Crystal  Space group  System  Functional  Remark  Effective mass of electrons [m_e]  lab value
ordered GeS0.125Se0.875  Cm  -  optB88-vdW  -  0.24  -
Al5 As5 In2 Sb2  R3m  -  GGA-PBE  doubtful: the gap is so narrow that the bands may be inverted  0.04  -
KNaMg2As2  P4mm  +1.5% biaxial strain in the (100) plane  GGA-PBE  -  0.12  -
ordered Cs0.5K0.5NbO3  P4/mmm  -  GGA-PBEsol  -  0.38  -
Ag1 Bi1 Cd2 O4  Pmc21  -  GGA-PBE  -  0.69  -
ordered Hf0.25Zr0.75O2  P-4m2  biaxial ε_∥ = -1.5%, (001) plane  AM05  -  0.87  -
In3GaSe2S2  P3m1  -  revPBE+D3(BJ)  -  0.14  -
Al1 O6 Y3  Cm  -  GGA-PBEsol  -  0.49  -
Br2 C1 O3 Pb2  P4/mbm  -  LAK  -  0.53  -
GaAl4Sb5  R3m  -  GGA-PBE  -  0.05  -
Ge2 O6 Sn1  C222  -  GGA-PBE  -  0.38  -
Ge1 In2 O7 Si1  Cm  biaxial ε_∥ = +1.2%, (001) plane  GGA-PBEsol  -  0.29  -
SrAl2B2O7  R32  on the lattice of BaAl2B2O7  DFT-LDA  -  0.53  -
Al1 As4 Ga5 P2  R3  under an applied pressure of 6 GPa  GGA-PBEsol  doubtful  0.15  -
β-antimony tetroxide  C2/c  +1.6% [001] uniaxial strain  GGA-PBEsol  -  0.79  -
HfGeSi2O8  Pmmm  at 20 GPa  r²SCAN  -  0.59  -
ZnO  P42/mnm  -  vdW-DF-cx  -  0.17  ZnO (P63mc): electron mass = 0.24 m_e (298 K)
Ge4SSe3  Pm  +0.5% uniaxial strain along [010]  rev-vdW-DF2  -  0.24  -
cubic BaTiO3  Pm-3m  +2.4% biaxial strain in the (001) plane, other dimensions held  GGA-PBE  -  0.63  BaTiO3 (P4mm): electron mass = 6.5 m_e (n-type)
O3 Sc1 Y1  P63/mmc  under an applied pressure of 3 GPa  GGA-PBE  doubtful  0.54  -
AgNO3 (silver nitrate)  R-3c  fixed NaNO3 cell  GGA-PBE  doubtful  2.98  -
WMo3Te8  Imm2  at 1.5 GPa  rev-vdW-DF2  doubtful  0.45  -
ordered Mg0.8Zn0.2O  C2/m  -  r²SCAN  -  0.34  -
ordered Sn0.5Si0.5O2  C2  -  GGA-PBE  -  0.70  -
In1 Na2 O4 Sc1  P-3m1  -  GGA-PBE  -  0.32  -
Cu1 S4 Tl1 Y2  Cmcm  -  r2SCAN+rVV10  -  0.61  -
Ge1 Mg1 O2  Pmn21  -  GGA-PBEsol  -  0.64  -
Ba1 Hf2 O6 Pb1  P4/mmm  biaxial ε_∥ = -0.8%, (001) plane  r2SCAN+SOC  -  0.98  -
YNbO4 (yttrium niobate)  P-4m2  -  GGA-PBEsol  doubtful  0.60  -
Ga2 In3 N6 Sc1  Cm  -  GGA-PBEsol  -  0.13  -
Cl2 Nb1 S2  C2/m  -  r2SCAN+D3(BJ)  -  1.90  -
Ge1 O6 Si1 Ti1  P2  -1% [010] uniaxial strain  GGA-PBEsol  -  2.83  -